Simulation summary

| compound | system | method | remark | ¹⁷O C_Q [MHz] |
|---|---|---|---|---|
| amorphous InGaZnO4 generated with a cooling rate of 270 K/ps | O atom (bonded to 1 In, 1 Ga and 1 Zn; 2.57 Å from the defect) at interstitial H (charge -1; as a hydroxyl; nearest metals Ga at 2.4 Å, In at 2.6 Å, In at 2.6 Å, Zn at 3.0 Å and Ga at 3.2 Å) | LAK on r²SCAN geometries | such values missed their lab check; a learned potential made the glass; it may ionize in a larger cell; metals trap two of the electrons, and in HSE06 such forms are almost never as stable as charge +1; includes a lasting rearrangement of the glass | 4.68 |